Q: What does HSE06@PBE give for h-BN (space group P63/mmc)?
A: The calculated E<sub>gap</sub> is 4.84 eV.
In experiments on it, the band gap is 6.4 eV (hexagonal, approximate).